[r2SCAN shifted to the HSE06 gap with spin–orbit coupling] freieslebenite (AgPbSbS3): refractive index at 589 nm (at 11° from a) = 3.82, refractive index at 589 nm (at 14° from c) = 4.11, refractive index at 589 nm (along b) = 4.25
[r²SCAN] LiPtF6 (space group R-3): interband ε2 (3 eV) = 1.1, interband ε2 (5 eV) = 0.00
[r2SCAN+rVV10] Tl2PuO2Cl4 (space group C2/m): bulk modulus = 23 GPa
[r²SCAN] NaTlGeO4 (space group Pnma): formation energy = -1.5 eV/atom
[r²SCAN] Ba2Eu3Si7 (space group P-62m): mean Bader basin volume (Ba) = 28.5 Å³, mean Bader basin volume (Eu) = 21.7 Å³, mean Bader basin volume (Si) = 26.1 Å³
[r²SCAN] La2Ni15Al2 (space group R-3m): quadrupole coupling size (Al) = 3.45 MHz, highest NQR line (Al) = 1.04 MHz
[r2SCAN+rVV10] KBiCl6 (space group P1): energy above hull = 89 meV/atom, cohesive energy = 2.61 eV/atom, density = 3.31 g/cm³, formation energy with spin-orbit coupling = -1.137 eV/atom
[r²SCAN] Ag2CuAlF6 (space group C2/m): volume = 13 Å³/atom
[r²SCAN] CrSbS (space group P213): mean spins with what they induce (Cr) = 3 μB
[r2SCAN+rVV10] Lu2CAt2 (space group P-3m1): electron density of states mass = 2.0 m_e, effective density of conduction states at 300 K = 6.9e+19 per cm³, distance to the next conduction band = 2.93 eV, hole mass = 0.46 m_e, hole density of states mass = 0.90 m_e, effective density of valence states at 300 K = 2.2e+19 per cm³
[r²SCAN] Ta2CrB2 (space group P4/mbm): mean Bader basin volume (Ta) = 12.4 Å³, mean Bader basin volume (Cr) = 11.1 Å³, mean Bader basin volume (B) = 10.2 Å³
[r²SCAN] Cs3SiF7 (space group P4/mbm): bulk modulus = 28 GPa
[r²SCAN] SrPt4In6 (space group I-42m): colour CIELAB (L*) = 79, colour CIELAB (a*) = -4, colour CIELAB (b*) = -4, colour CIELAB (C*) = 6
[r²SCAN] HfNb2Mo8 (space group C2/m): interband ε2 (0.5 eV) = 102, interband ε2 (0.75 eV) = 46, interband ε2 (1 eV) = 43, interband ε2 (1.25 eV) = 37, interband ε2 (1.5 eV) = 32, interband ε2 (2 eV) = 28
[r²SCAN] RuRh2Pt (space group P4/mmm): volume = 14 Å³/atom
[r²SCAN] Yb4Os6O19 (space group I23): mean Bader charge (Yb) = 2.08 e, mean Bader charge (Os) = 2.14 e, mean Bader charge (O) = -1.11 e